{"compound": "SiH3N(CH3)2(ads) → N(CH3)2(ads) + SiH3(ads) on Si-terminated MoSi2(112) (tetragonal phase) precovered with 6.5×10¹⁴ Br atoms/cm²", "system": "1.24 nm² cell", "method": "harmonic transition-state theory on optB88-vdW//rev-vdW-DF2", "remark": "the same calculation in rev-vdW-DF2 missed its lab check on clean surfaces' barriers; the surface itself rearranges; the layer rearranges into a higher form than its reference, and a lower one may exist; the layer has a lower arrangement that the search missed; the barrier may be too high, as the path starts above the reactants' lowest state; may be too fast, as any rise to the separated fragments isn't counted", "log10 kf(200 °C) in s⁻¹": -6.0, "log10 kf(300 °C) in s⁻¹": -2.8, "log10 kf(400 °C) in s⁻¹": -0.5}
{"compound": "surface reaction HCOOH_ads → COOH_ads + H_ads on Mo(110) with 6.2 × 10¹⁴ cm⁻² of preadsorbed O", "system": "1.12 nm² cell", "method": "harmonic transition-state theory on optB88-vdW//rev-vdW-DF2", "remark": "the same calculation in rev-vdW-DF2 missed its lab check on clean surfaces' barriers; the barrier may be too high, as the path starts above the reactants' lowest state; the layer rearranges into a higher form than its reference, and a lower one may exist", "log10 kf(200 °C) in s⁻¹": 9.0, "log10 kf(300 °C) in s⁻¹": 9.8, "log10 kf(400 °C) in s⁻¹": 10.3}